Simulation summary

[rev-vdW-DF2] conversion of adsorbed Ir(acac)(CO)2 into Ir(CH3C(O)CC(CH3)O)(CO)2* and H* on Ir(211) pre-covered with 7.7 NH species nm⁻², 1.82 nm² cell, acac: acetylacetonate (remark: the barrier may be far too high, as the path may not begin at the reactant's lowest pose): C-H distance in the transition state (breaking bond) = 1.42 Å, magnitude of the transition state's imaginary frequency (rigid slab) = 605 cm-1, net Bader charge on the adsorbate in the transition state = -0.59 e, zero-point correction to the forward barrier = -0.15 eV